Simulation summary

formula & symmetry & system & theory & remark & electric dipole moment of one repeat length of step (positive for work function change ΔΦ < 0) [D] \\
\hline
Co & #194 & surface step with line direction [$\bar{1}$2$\bar{1}$0] on the (10$\bar{1}$0) plane, (40$\bar{4}$1) vicinal slab, no reconstruction, step height 1 layer, terrace width 15.8 Å, short first interlayer spacing on the terrace, second-lowest-energy step-edge termination (PBEsol), minimum coordination number 6 at Co & PBEsol & such dipoles came out smaller than the few measured ones & 0.231 \\
TiN & Fm-3m & open step along [11-2] on the N-ended (111) surface, unreconstructed, one layer high, from the vicinal (243) surface with terraces 8.9 Å wide, second lowest-energy edge termination in PBEsol at midway chemical potentials, whose least coordinated atom is N with 2 neighbours, stoichiometric & LDA on rescaled PBEsol geometries & such dipoles came out smaller than the few measured ones & 0.710 \\
Rh & #225 & surface step with line direction [1$\bar{1}$2] on the (110) plane, obtained from the unreconstructed stepped (13 11 $\bar{1}$) surface with single-layer steps and 13.1 Å terraces & r²SCAN+rVV10 on rescaled PBEsol geometries & run without spin, though a magnetic state lies lower; rough, as it depends on the slab's thickness; such dipoles came out smaller than the few measured ones & 0.014 \\